Computed values

InSe (R3m) by SevenNet-l3i5+D3(BJ) (machine-learned potential) => lowest optical phonon at the zone centre (negative if imaginary) 30.62 cm⁻¹
SnSTe, sheet by DFT-PBE => density of states within about 0.2 eV of the Fermi level 0.659 states/eV per atom
GaInN4Y2 (I-4m2) by MS2 => mean electron effective mass 0.22 electron masses
Hf2N7Ti3Zr2 (R3m), +1.5% (0001) biaxial strain, out-of-plane dimension fixed by r2SCAN+rVV10 => density of states within about 0.4 eV of the Fermi level 0.347 states/eV per atom